Computed values

We ran PBEsol on Nb_2 on clean Si(100)-p(2×2) with buckled dimers (lowest form found, unreacted with the surface) (remark: the same calculation in r2SCAN+rVV10 missed its lab check; may include a change of the surface itself; rests on an intact structure that is metastable against reacting with the surface; the program warned about an electronic state) and found that its per-atom atomization energy of the supported cluster, to free atoms and the bare surface is 6.52 eV. We ran HSE06+D3(BJ)//r²SCAN+rVV10 on the Mn_2 cluster on α-cristobalite SiO2(101) (2.4 OSiMe3/nm², 2.4 OH/nm²) (lowest form found, unreacted with the surface) (remark: the same calculation in r2SCAN+rVV10 missed its lab check; may include a change of the surface itself; an atom lies within the surface; rests on an intact structure that is metastable against reacting with the surface) and found that its per-atom atomization energy of the supported cluster, to free atoms and the bare surface is 0.39 eV. We ran PBEsol on Nb4 cluster on freestanding monolayer MoS2 with one in 16 top S atoms missing (lowest form found, unreacted with the surface) (remark: the same calculation in r2SCAN+rVV10 missed its lab check; rests on an intact structure that is metastable against reacting with the surface; the program warned about an electronic state; the flat form isn't level) and found that its per-atom atomization energy of the supported cluster, to free atoms and the bare surface is 5.88 eV. When Pt_4 on W(110)-(2×1)-O (0.5 ML, threefold hollow sites) (lowest form found, unreacted with the surface) is calculated with PBEsol (remark: the same calculation in r2SCAN+rVV10 missed its lab check; a larger cell may hold a lower, longer shape; rests on an intact structure that is metastable against reacting with the surface; the program warned about an electronic state), the per-atom atomization energy of the supported cluster, to free atoms and the bare surface is 5.75 eV.